Crystal; Space group; System; Theory; Result; experimental value
Na2HgGeBr6; R3; -; r2SCAN+rVV10; "E_hull 54 meV atom⁻¹; cohesive energy per atom 2.61 eV per atom; calculated density 4.42 g cm⁻³; energy of formation including the spin-orbit interaction -1.015 eV per atom"; -
Pd4Pt3Cu2; C2/m, no. 12; -; DFT (r2SCAN); ρλ figure of merit along the worst transport axis 12.1 ×10⁻¹⁶ Ω m²; -
BaAgSn2S6; C2/c, no. 15; 119Sn Mössbauer spectrum; r2SCAN+rVV10; "δ_IS (Sn, rel. to CaSnO3 or SnO2) 1.35 mm/s; nuclear quadrupole splitting of Sn -1.18 mm/s; Sn-site V_zz 13.4 ×10²¹ V/m²; Sn quadrupolar asymmetry parameter η_Q 0.63"; -
Rb3Pu2TiSe6; C2/m; -; r2SCAN+rVV10; "Ti-site V_zz 6.54 ×10²¹ V/m²; Ti quadrupolar asymmetry parameter η_Q 0.25; magnitude of the Ti quadrupole coupling constant 39.0 MHz; position of the highest-frequency peak in the titanium NQR spectrum 8.31 MHz"; -
Sr2Pd3O8; R-3m, no. 166; -; DFT (r2SCAN); energy separation ΔE to the next valence band 0.52 eV; -
Sr5CaZn4; P4/mmm, no. 123; -; DFT (r2SCAN); "real part of the dielectric constant at a wavelength of 633 nm -7.8; imaginary permittivity ε″ at 633 nm 8.1"; -
CuInCrS4; Imma; -; DFT (r2SCAN); V/N 19.0 Å³ per atom; -
C15H12N2O; P-1, no. 2; -; r2SCAN+rVV10; "Bader volume averaged over C sites 10.2 Å^3; Bader volume averaged over H sites 6.7 Å^3; Bader volume averaged over O sites 14.1 Å^3; Bader volume averaged over N sites 15.5 Å^3"; -
BaSrAuAs; F-43m; -; r2SCAN+rVV10; energy separation ΔE to the next valence band 0.80 eV; -
Cu3SbTe4; Pmn2_1, no. 31; -; r2SCAN+rVV10; "nearest-neighbour bond length d(Cu–Te) 2.53 angstrom; nearest-neighbour bond length d(Sb–Te) 2.82 angstrom"; -
In3Ga8Sn; R3m, no. 160; -; DFT (r2SCAN); "interband imaginary permittivity ε″ at 0.5 eV 262; interband imaginary permittivity ε″ at 0.75 eV 155; interband imaginary permittivity ε″ at 1 eV 86; interband imaginary permittivity ε″ at 1.25 eV 50; interband imaginary permittivity ε″ at 1.5 eV 33; interband imaginary permittivity ε″ at 2 eV 15"; -
Ni8AlGe2; C2/m; -; DFT (r2SCAN); "interband imaginary permittivity ε″ at 0.5 eV 80; interband imaginary permittivity ε″ at 0.75 eV 50; interband imaginary permittivity ε″ at 1 eV 37; interband imaginary permittivity ε″ at 1.25 eV 30; interband imaginary permittivity ε″ at 1.5 eV 24; interband imaginary permittivity ε″ at 2 eV 15"; -
CsLiFe2Cl6; P1, no. 1; -; r2SCAN+U+rVV10 shifted to the HSE06 gap; "zero-frequency electronic refractive index 1.67; ε_inf 2.80; n at 589 nm 1.70; long-wavelength birefringence 0.028; Δn(589 nm) 0.031; Abbe number (ν_d) 36"; -
CeAg2Se3; P2_1/m, no. 11; -; r2SCAN+rVV10; calculated direct band gap 0.43 eV; -
TiRh3; P6_3/mmc, no. 194; -; DFT (r2SCAN); "Bader volume averaged over Ti sites 8.9 Å^3; Bader volume averaged over Rh sites 15.7 Å^3"; -
Cs2Cu2IrO6; R-3m; -; DFT (r2SCAN); total DOS at the Fermi energy calculated with SOC 0.47 per eV per atom; -
La2IrPt; Amm2, no. 38; -; DFT (r2SCAN); "C_abs/V of a small sphere in water (400–700 nm) 12 μm²/μm³; C_abs/V of a small sphere in water (700–1350 nm) 5.0 μm²/μm³"; -
Ti11Rh4Zn9; Cmmm; -; DFT (r2SCAN); "nearest-neighbour bond length d(Ti–Rh) 2.50 angstrom; NN Zn–Zn separation 2.66 angstrom; nearest-neighbour bond length d(Rh–Zn) 2.70 angstrom; nearest-neighbour bond length d(Ti–Zn) 2.71 angstrom"; -
CsPt2Se3; R-3m, no. 166; -; r2SCAN+rVV10; "cesium 5p occupation number per atom 6.0; Cs 5p-band center vs. VBM (occupied states) -8.43 eV; platinum 5d occupation number per atom 8.7; Pt 5d-band center vs. VBM (occupied states) -2.51 eV; selenium 4p occupation number per atom 4.5; Se 4p-band center vs. VBM (occupied states) -2.99 eV"; -
CrVO4-type InPO4; Cmcm, no. 63; -; r2SCAN shifted to the HSE06 gap; "zero-frequency electronic refractive index 1.71; ε_inf 2.91; n at 589 nm 1.72; long-wavelength birefringence 0.047; Δn(589 nm) 0.048; Abbe number (ν_d) 63"; refractive index = 1.623 (orthorhombic, greatest principal value)
Sc4Cr2In3C3; C2/c, no. 15; -; DFT (r2SCAN); "scandium 3d occupation number per atom 1.8; chromium 3d occupation number per atom 4.9; mean energy of the filled chromium 3d states measured from the Fermi level -2.01 eV; indium 5s occupation number per atom 1.2; mean energy of the filled indium 5s states measured from the Fermi level -5.28 eV; indium 5p occupation number per atom 2.2"; -
LiCu2BP2O8(OH)2; C2/c, no. 15; -; DFT (r2SCAN); calculated bandgap 1.47 eV; -
Lu2O2S; P-3m1, no. 164; -; DFT (r2SCAN); "⟨q_Bader⟩(Lu) 2.13 e; ⟨q_Bader⟩(O) -1.42 e; ⟨q_Bader⟩(S) -1.41 e"; -
NiPt2O2(AsO4); C2/c; -; r2SCAN+U; second-order elastic constant C46 -12.2 GPa; -
InSbI4; C2/m, no. 12; -; r2SCAN+rVV10; "electron mass parallel to the b-axis 0.22 m₀; effective mass of electrons at an angle of 23° to [10−1] 0.81 m₀; effective mass of electrons at an angle of 5° to [101] 7.5 m₀"; -
Sr2CmRuO6; P21/c; -; DFT (r2SCAN); "hole effective density of states (Nv) at room temperature 2.6e+19 per cm³; ΔE to next VB (same spin) 0.00 eV; energy separation between the spin-up and spin-down valence-band maxima 0.34 eV"; -
La2MnInS5; Cmc2_1, no. 36; -; DFT (r2SCAN); "magnitude of the In quadrupole coupling constant 35.9 MHz; position of the highest-frequency peak in the indium NQR spectrum 5.98 MHz"; -
Rb3Hg2Br5Cl2; I4/mmm, no. 139; -; r2SCAN+rVV10 shifted to the HSE06 gap; "calculated energy difference ΔE (absorption onset minus band gap) 1.16 eV; photon energy at which the direct absorption coefficient reaches 10 μm⁻¹ 3.66 eV; α at 589 nm (direct transitions only) 4.3 per μm; η_max of an ideal 0.5 μm thick solar cell (direct transitions only) 6.7 %"; -
Y9C4OI8; Pmmn, no. 59; -; r2SCAN+rVV10; "lightness (L*) 55; a* coordinate in CIELAB color space -3; CIELAB b* 1; C* 3"; -
Pd2Cu5Au2; C2/m, no. 12; -; DFT (r2SCAN); ρλ figure of merit along the worst transport axis 11.6 ×10⁻¹⁶ Ω m²; -
C14H18BrClN2; P-1, no. 2; -; r2SCAN+rVV10; V/N 9.5 Å³ per atom; -
La8NiAl2; C2/m, no. 12; -; DFT (r2SCAN); "C_abs/V of a small sphere in water (400–700 nm) 14 μm²/μm³; C_abs/V of a small sphere in water (700–1350 nm) 3.9 μm²/μm³"; -